Y$_{3}$Ni$_{6}$Al$_{2}$ [Im$\bar{3}$m, cubic], Sn on the Al site (Sn$_{\mathrm{Al}}$), 1 in 8
functional: HSE06 hybrid DFT
substitution energy: 0.3 eV

Mg$_{3}$Sc$_{4}$Rh(110) slab [P4/mmm, tetragonal], 6.9 Å film
functional: r²SCAN+D3(BJ)-ATM
remark: doubtful: the cells may be in different spin or electronic states, so their differences needn't come from the stated change
density of states within about 0.2 eV of the Fermi level: 0.937 states/eV per atom
spin polarisation near the Fermi level: -3.17 %

MgAgGaSe$_{3}$ [Cm, monoclinic]
functional: r²SCAN+rVV10
formation energy: -0.8 eV/atom

ordered PbS$_{0.4}$Se$_{0.6}$(100) slab [Immm, orthorhombic], 8.5 Å film
functional: DFT (PBEsol)
ionization energy: 4.7 eV

Ge$_{2}$Si$_{5}$C [Amm2, orthorhombic]
functional: DFT (PBEsol)
density of states within about 0.4 eV of the Fermi level: 0.121 states/eV per atom

Li$_{4}$Mg$_{4}$BiAs$_{3}$ [P$\bar{4}$3m, cubic]
functional: DFT (PBEsol)
birefringence (extraordinary less ordinary index): 0.000

BaSF [C2/m, monoclinic], Cs on the Ba site (Cs$_{\mathrm{Ba}}$), 1 in 8
functional: r2SCAN meta-GGA
net spin moment of the cell: 1 μB
largest spin moment on one atom: 0.111 μB

HfAgZn [P$\bar{6}$2m, hexagonal]
functional: DFT (PBEsol)
elastic constant C33: 143.2 GPa
elastic constant C44: 50.52 GPa
Poisson's ratio (Hill average): 0.325
longitudinal speed of sound in a polycrystal: 4.061 km/s
transverse speed of sound in a polycrystal: 2.070 km/s
elastic Debye temperature: 268.3 K

V$_{3}$W$_{5}$(110) slab [P4/mmm, tetragonal], 6.5 Å film
functional: r2SCAN meta-GGA
mean distance to the nearest neighbour: 2.630 Å
distance between the film's outermost nuclei: 4.327 Å
shortest distance between two atoms: 2.600 Å

Ga$_{3}$SiCP$_{3}$ [Pm, monoclinic]
functional: r2SCAN meta-GGA
mean electron effective mass: 0.24 m_e

BaCaNi$_{2}$Si$_{2}$ [P4mm, tetragonal], K on the Ba site (K$_{\mathrm{Ba}}$), 1 in 4
functional: r2SCAN meta-GGA
substitution energy: 1.2 eV

LiLa$_{2}$FeO$_{6}$ [R$\bar{3}$, rhombohedral], Cr on the Li site (Cr$_{\mathrm{Li}}$), 1 in 4
functional: r2SCAN meta-GGA
remark: not the ground state
net spin moment of the cell: 17 μB
largest spin moment on one atom: 3.158 μB

Ta$_{6}$AlGe [Pm$\bar{3}$, cubic], In on the Ge site (In$_{\mathrm{Ge}}$), 1 in 4
functional: r2SCAN meta-GGA
substitution energy: 1.0 eV

Cs$_{2}$KIrF$_{6}$ [Fm$\bar{3}$m, cubic]
functional: BLYP
calculated band gap: 2.2 eV

HgZnCdSSe2 [P1]
functional: HSE06 hybrid DFT
bulk modulus: 57 GPa

hcp aluminium [P6$_{3}$/mmc, hexagonal], substitutional Ge dopant (Ge$_{\mathrm{Al}}$), 1.39% Ge
functional: DFT (PBEsol)
remark: doubtful
density of states within about 0.4 eV of the Fermi level: 0.479 states/eV per atom

ZrTiNb$_{2}$N$_{4}$(11$\bar{2}$0) slab [P3m1, trigonal], 7.5 Å film
functional: r²SCAN+D3(BJ)-ATM
calculated band gap: 0.0 eV

Fe$_{3}$Ir [R$\bar{3}$m, rhombohedral], Co on the Ir site (Co$_{\mathrm{Ir}}$), 1 in 8
functional: r2SCAN meta-GGA
density of states within about 0.4 eV of the Fermi level: 0.478 states/eV per atom
spin polarisation near the Fermi level: -27.05 %
net spin moment of the cell: 76.2 μB
largest spin moment on one atom: 2.997 μB

Au$_{3}$Zn [P$\bar{6}$m2, hexagonal], Ag on the Zn site (Ag$_{\mathrm{Zn}}$), 1 in 9
functional: HSE06 hybrid DFT
remark: doubtful: it includes the strain energy of another functional's geometry
substitution energy: 0.5 eV

HfRuPdGa [I$\bar{4}$m2, tetragonal], Ti on the Hf site (Ti$_{\mathrm{Hf}}$), 1 in 8
functional: HSE06 hybrid DFT
remark: doubtful: it includes the strain energy of another functional's geometry
substitution energy: 0.1 eV

potassium monouranate (K$_{2}$UO$_{4}$) [I4/mmm, tetragonal], (001) surface plane, 19.8 Å film
functional: r2SCAN meta-GGA
ionization energy: 4.2 eV

CuGaTeS [Cc, monoclinic]
functional: M06-HF
median energy of the optical transitions: 11.30 eV

InTe [Fm-3m], Pb substituting for In, 1 in 16
functional: HSE06 hybrid DFT
density of states within about 0.4 eV of the Fermi level: 0.396 states/eV per atom

ilmenite CdSnO3 [R-3], C substituting for O, 1 in 24
functional: HSE06 hybrid DFT
calculated widest gap near the Fermi level: 1.602 eV
calculated gap between filled and empty levels: 1.602 eV
net spin moment of the cell: 2 μB
largest spin moment on one atom: 1.095 μB
experiment: undoped CdSnO3 (ilmenite, R-3): band gap = 3.07 eV